Calculated properties

Compound & Symmetry & System & Theory & Shear modulus [GPa] & Young's modulus [GPa] \\
\hline
Bi25O24Cl27 & Pm & no spin & r2SCAN+rVV10 & 19.5 & 48.3 \\